Computed values

amorphous In-Ga-Zn-O (In:Ga:Zn = 5:1:6), O atom (bonded to 4 In; 3.18 Å from the defect) at an O vacancy (charge 0; the missing O was bonded to 2 In and 2 Zn; nearest metals In at 1.4 Å, Zn at 2.2 Å, Zn at 2.6 Å, Zn at 2.6 Å and In at 2.7 Å) by r²SCAN (remark: such values missed their lab check; a learned potential made the glass) -> oxygen-17 quadrupolar coupling C_Q 3.89 MHz, quadrupolar asymmetry 0.69
amorphous In-Ga-Zn oxide (In:Ga:Zn = 1:1:2), O atom (bonded to 1 Ga and 2 Zn; 3.94 Å from the defect) at an O vacancy holding one H (charge +1; as H on metal; the missing O was bonded to 2 In and 2 Zn; nearest metals Zn at 1.8 Å, In at 2.1 Å, In at 2.3 Å, Zn at 2.5 Å and In at 3.1 Å) by r²SCAN (remark: such values missed their lab check; a learned potential made the glass; the sign means little, as η is near 1) -> oxygen-17 quadrupolar coupling C_Q 4.50 MHz, quadrupolar asymmetry 0.94
amorphous In-Ga-O with In:Ga = 1:2, O atom (bonded to 3 In and 1 Ga at 1.97 to 2.41 Å), pristine, quenched model 1 by HSE06 on r2SCAN geometries (remark: such values missed their lab check; a learned potential made the glass) -> oxygen-17 quadrupolar coupling C_Q 1.40 MHz
amorphous InGaZnO4 of low density (5.24 g/cm³), O atom (bonded to 1 In and 2 Ga; 3.04 Å from the defect) at interstitial H (charge -1; as H on metal; nearest metals In at 1.8 Å, In at 1.9 Å, Zn at 2.6 Å, Ga at 2.8 Å and In at 3.4 Å) by HSE06 on r2SCAN geometries (remark: such values missed their lab check; a learned potential made the glass; usually not the lowest form at this charge; includes a lasting rearrangement of the glass) -> oxygen-17 quadrupolar coupling C_Q 4.96 MHz
amorphous In-Ga-Zn-O (In:Ga:Zn = 2:1:1), O atom (bonded to 2 In, 1 Ga and 1 Zn; 3.95 Å from the defect) at interstitial H (charge -1; as H on metal; nearest metals Zn at 1.5 Å, Ga at 2.1 Å, In at 2.6 Å, In at 3.2 Å and Ga at 3.5 Å) by HSE06 on r2SCAN geometries (remark: such values missed their lab check; a learned potential made the glass; usually not the lowest form at this charge; the sign means little, as η is near 1) -> oxygen-17 quadrupolar coupling C_Q -0.95 MHz
amorphous In-Ga oxide (In:Ga = 3:1), O atom (bonded to 4 In; 3.41 Å from the defect) at an O vacancy (charge 0; the missing O was bonded to 3 In; nearest metals In at 1.7 Å, In at 2.0 Å, In at 2.1 Å, In at 3.7 Å and In at 3.7 Å) by HSE06 on r2SCAN geometries (remark: such values missed their lab check; a learned potential made the glass; the structure isn't a minimum in HSE06; it may ionize in a larger cell) -> oxygen-17 quadrupolar coupling C_Q -1.17 MHz
amorphous form of In₂O₃, O atom (bonded to 4 In; to 5 In without the defect; 2.97 Å from the defect) at an O vacancy (charge +2; the missing O was bonded to 3 In; nearest metals In at 2.1 Å, In at 2.5 Å, In at 3.3 Å, In at 3.4 Å and In at 3.5 Å) by r²SCAN (remark: such values missed their lab check; a learned potential made the glass; includes a lasting rearrangement of the glass) -> oxygen-17 quadrupolar coupling C_Q 2.17 MHz, quadrupolar asymmetry 0.66
amorphous In-Ga-Zn oxide (In:Ga:Zn = 1:4:1), O atom (bonded to 1 In and 2 Ga at 1.87 to 2.39 Å), defect-free, quenched sample 1 by LAK on r2SCAN geometries (remark: such values missed their lab check; a learned potential made the glass) -> oxygen-17 quadrupolar coupling C_Q 4.48 MHz
amorphous In-Ga-Zn oxide (In:Ga:Zn = 1:2:1), O atom (bonded to 2 In and 1 Ga; 3.05 Å from the defect) at interstitial H (charge -1; as a hydroxyl; nearest metals In at 2.5 Å, In at 2.6 Å, In at 2.6 Å, Ga at 2.9 Å and In at 3.0 Å) by LAK on r2SCAN geometries (remark: such values missed their lab check; a learned potential made the glass; it may ionize in a larger cell; metals trap two of the electrons, and in HSE06 such forms are almost never as stable as charge +1; includes a lasting rearrangement of the glass; the sign means little, as η is near 1) -> oxygen-17 quadrupolar coupling C_Q -2.94 MHz
amorphous In-Ga-O with In:Ga = 1:5, O atom (bonded to 3 Ga at 1.85 to 1.89 Å), pristine, quenched model 1 by HSE06 on r2SCAN geometries (remark: such values missed their lab check; a learned potential made the glass) -> oxygen-17 quadrupolar coupling C_Q 5.91 MHz
amorphous Ga-Zn oxide (Ga:Zn = 1:1), O atom (bonded to 1 Ga and 2 Zn; 3.09 Å from the defect) at interstitial H (charge -1; as H on metal; nearest metals Zn at 1.7 Å, Zn at 1.9 Å, Ga at 2.4 Å, Ga at 3.2 Å and Zn at 3.3 Å) by LAK on r2SCAN geometries (remark: such values missed their lab check; a learned potential made the glass; usually not the lowest form at this charge) -> oxygen-17 quadrupolar coupling C_Q -3.02 MHz
amorphous In-Ga-Zn-O (In:Ga:Zn = 3:1:2), O atom (bonded to 4 In; 2.90 Å from the defect) at an O vacancy holding one H (charge +1; as H on metal; the missing O was bonded to 3 In and 1 Zn; nearest metals Zn at 2.0 Å, In at 2.2 Å, In at 2.5 Å, In at 2.5 Å and In at 3.6 Å) by r²SCAN (remark: such values missed their lab check; a learned potential made the glass) -> oxygen-17 quadrupolar coupling C_Q 2.92 MHz, quadrupolar asymmetry 0.11
amorphous In-Ga-Zn-O (In:Ga:Zn = 1:3:2), O atom (bonded to 2 Ga and 2 Zn at 1.91 to 2.01 Å), pristine, quenched model 3 by r²SCAN (remark: such values missed their lab check; a learned potential made the glass) -> oxygen-17 quadrupolar coupling C_Q -2.43 MHz, quadrupolar asymmetry 0.52
amorphous In-Ga-Zn-O (In:Ga:Zn = 2:2:1), O atom (bonded to 3 In at 2.05 to 2.14 Å), pristine, quenched model 2 by r²SCAN (remark: such values missed their lab check; a learned potential made the glass) -> oxygen-17 quadrupolar coupling C_Q 3.32 MHz, quadrupolar asymmetry 0.75
amorphous form of Ga₂O₃, O atom (bonded to 3 Ga; 3.64 Å from the defect) at interstitial H (charge -1; as a hydroxyl; nearest metals Ga at 2.4 Å, Ga at 2.7 Å, Ga at 2.8 Å, Ga at 2.9 Å and Ga at 3.1 Å) by r²SCAN (remark: such values missed their lab check; a learned potential made the glass; metals trap two of the electrons, and in HSE06 such forms are almost never as stable as charge +1) -> oxygen-17 quadrupolar coupling C_Q 6.24 MHz, quadrupolar asymmetry 0.18
amorphous In-Ga-Zn-O (In:Ga:Zn = 3:2:1), O atom (bonded to 4 In at 2.10 to 2.26 Å), pristine, quenched model 2 by LAK on r2SCAN geometries (remark: such values missed their lab check; a learned potential made the glass) -> oxygen-17 quadrupolar coupling C_Q 2.56 MHz
amorphous In-Ga-O with In:Ga = 1:1, O atom (bonded to 3 Ga; 3.85 Å from the defect) at interstitial H (charge -1; as H on metal; nearest metals Ga at 1.7 Å, Ga at 2.2 Å, In at 2.3 Å, In at 2.9 Å and Ga at 3.1 Å) by r²SCAN (remark: such values missed their lab check; a learned potential made the glass; usually not the lowest form at this charge; includes a lasting rearrangement of the glass) -> oxygen-17 quadrupolar coupling C_Q 4.98 MHz, quadrupolar asymmetry 0.48
amorphous In-Ga-Zn oxide (In:Ga:Zn = 10:1:1), O atom (bonded to 3 In and 1 Zn; 3.13 Å from the defect) at an O vacancy holding one H (charge -1; as H on metal; the missing O was bonded to 3 In and 1 Zn; nearest metals In at 1.7 Å, In at 2.0 Å, In at 2.3 Å, In at 3.5 Å and In at 3.9 Å) by HSE06 on r2SCAN geometries (remark: such values missed their lab check; a learned potential made the glass; it may ionize in a larger cell; metals trap two of the electrons, and in HSE06 such forms are almost never as stable as charge +1; the sign means little, as η is near 1) -> oxygen-17 quadrupolar coupling C_Q 2.53 MHz
amorphous Ga-Zn-O with Ga:Zn = 5:1, O atom (bonded to 2 Ga and 1 Zn; 3.56 Å from the defect) at an O vacancy holding one H (charge -1; as H on metal; the missing O was bonded to 3 Ga; nearest metals Ga at 1.3 Å, Ga at 2.0 Å, Ga at 2.4 Å, Ga at 3.0 Å and Ga at 3.5 Å) by r²SCAN (remark: such values missed their lab check; a learned potential made the glass; metals trap two of the electrons, and in HSE06 such forms are almost never as stable as charge +1) -> oxygen-17 quadrupolar coupling C_Q 3.66 MHz, quadrupolar asymmetry 0.48
amorphous In-Ga-Zn-O (In:Ga:Zn = 1:3:6), O atom (bonded to 3 Zn; 3.62 Å from the defect) at interstitial H (charge -1; as a hydroxyl; nearest metals Ga at 2.3 Å, Zn at 2.4 Å, Zn at 2.7 Å, Zn at 2.8 Å and In at 3.0 Å) by HSE06 on r2SCAN geometries (remark: such values missed their lab check; a learned potential made the glass; metals trap two of the electrons, and in HSE06 such forms are almost never as stable as charge +1) -> oxygen-17 quadrupolar coupling C_Q 4.25 MHz
amorphous In-Zn-O with In:Zn = 1:3, O atom (bonded to 2 In and 2 Zn; 2.59 Å from the defect) at interstitial H (charge -1; as H on metal; nearest metals Zn at 1.7 Å, Zn at 1.7 Å, Zn at 2.5 Å, Zn at 2.7 Å and Zn at 2.8 Å) by LAK on r2SCAN geometries (remark: such values missed their lab check; a learned potential made the glass; usually not the lowest form at this charge) -> oxygen-17 quadrupolar coupling C_Q -2.70 MHz
amorphous In-Zn oxide (In:Zn = 1:1), O atom (bonded to 1 In and 3 Zn; 3.94 Å from the defect) at interstitial H (charge +1; as a hydroxyl; nearest metals Zn at 2.4 Å, In at 2.5 Å, Zn at 2.6 Å, In at 2.6 Å and In at 2.7 Å) by r²SCAN (remark: such values missed their lab check; a learned potential made the glass) -> oxygen-17 quadrupolar coupling C_Q -3.56 MHz, quadrupolar asymmetry 0.26
amorphous Ga-Zn-O with Ga:Zn = 1:5, O atom (bonded to 1 Ga and 2 Zn at 1.84 to 1.96 Å), pristine, quenched model 1 by r2SCAN with semicore states (remark: such values missed their lab check; a learned potential made the glass; the sign means little, as η is near 1) -> oxygen-17 quadrupolar coupling C_Q -3.96 MHz
amorphous In-Ga-Zn oxide (In:Ga:Zn = 2:1:2), O atom (bonded to 1 In and 3 Zn; 3.25 Å from the defect) at interstitial H (charge -1; as a hydroxyl; nearest metals Ga at 2.4 Å, Zn at 2.4 Å, Zn at 2.6 Å, Zn at 2.7 Å and Zn at 2.9 Å) by r²SCAN (remark: such values missed their lab check; a learned potential made the glass; metals trap two of the electrons, and in HSE06 such forms are almost never as stable as charge +1; includes a lasting rearrangement of the glass) -> oxygen-17 quadrupolar coupling C_Q 4.11 MHz, quadrupolar asymmetry 0.57
amorphous In-Ga-Zn oxide (In:Ga:Zn = 5:1:3), O atom (neighbours Zn at 2.01 Å (which has 4 O), In at 2.12 Å (3 O), In at 2.16 Å (5 O), In at 2.34 Å (6 O); 2.65 Å from the defect) at an O vacancy holding two H (charge 0; as two H on metals; the missing O was bonded to 3 In and 1 Ga; nearest metals Ga at 1.9 Å, In at 2.3 Å, In at 2.3 Å, In at 2.4 Å and In at 3.5 Å) by HSE06 on r2SCAN geometries (remark: such values missed their lab check; a learned potential made the glass) -> oxygen-17 quadrupolar coupling C_Q 3.36 MHz, quadrupolar asymmetry 0.01
amorphous In-Zn oxide (In:Zn = 2:1), O atom (bonded to 3 In and 1 Zn at 2.10 to 2.23 Å), defect-free, quenched sample 2 by HSE06 on r2SCAN geometries (remark: such values missed their lab check; a learned potential made the glass) -> oxygen-17 quadrupolar coupling C_Q 3.11 MHz
amorphous In-Ga-Zn-O (In:Ga:Zn = 4:2:3), O atom (bonded to 3 In; 2.63 Å from the defect) at interstitial H (charge -1; as H on metal; nearest metals In at 1.9 Å, In at 2.1 Å, In at 3.0 Å, Zn at 3.3 Å and Ga at 3.6 Å) by r²SCAN (remark: such values missed their lab check; a learned potential made the glass; usually not the lowest form at this charge) -> oxygen-17 quadrupolar coupling C_Q 4.56 MHz, quadrupolar asymmetry 0.25
amorphous In-Ga-Zn-O (In:Ga:Zn = 4:1:1), O atom (bonded to 3 In and 1 Zn at 1.92 to 2.30 Å), pristine, quenched model 2 by r²SCAN (remark: such values missed their lab check; a learned potential made the glass) -> oxygen-17 quadrupolar coupling C_Q -0.91 MHz, quadrupolar asymmetry 0.83